formula, space group, case, functional, remark, QTAIM atomic charge of In in the ground state [e], Bader charge difference Δq of In (defective minus pristine crystal) [e]
bixbyite In2O3, Ia-3, "vacancy of O next to a vacancy of O, charge +2, atom: In with 4 O at 2.22 to 2.29 Å, 2.0 Å from the defect", r2SCAN, the vacancy's electrons may be shared out unevenly, 0.94, -0.99